Simulation summary

Q: What does r2SCAN+rVV10 give for monoclinic PdTe3 (P2/m, #10)?
A: The mass density is 7.69 g/cc, the E_coh per atom is 3.22 eV atom⁻¹ and the density of states at the Fermi level is 0.374 per eV per atom.